First-principles data

* free-standing (101) slab of polar orthorhombic (Pca21) HfO2 with 8 cation layers, polar direction c, 36 Å² surface cell with 2 F⁻ attached to the positive face and 2 O exchanged for F on the negative face: r2SCAN+rVV10 (remark: not checked against measurements; it may have no barrier to the lower form; only metastable) effective coordination number in cation layer 7 (counted from the polarization's positive face) 6.3, effective coordination number in cation layer 8 (counted from the polarization's positive face) 4.8
* freestanding (112)-oriented tetragonal Hf0.5Zr0.5O2 (P42/nmc) thin film with a thickness of 16 cation layers, Miller indices referred to a 3.6 × 3.6 × 5.2 Å cell, alternating Hf and Zr planes, clean surface: r2SCAN+rVV10 (remark: not checked against measurements; it may have no barrier to the lower form; only metastable) effective coordination number in cation layer 7 (counted from the surface, mean of both faces) 6.8, effective coordination number in cation layer 8 (counted from the surface, mean of both faces) 6.7
* a free-standing (101) film of 8 cation layers cut from polar orthorhombic (Pca21) ZrO2, polar axis c, with 3 × (O added as a peroxide) on each face per 37 Å² cell: r2SCAN+rVV10 (remark: not checked against measurements) effective coordination number in cation layer 7 (counted from the polarization's positive face) 6.4, effective coordination number in cation layer 8 (counted from the polarization's positive face) 7.0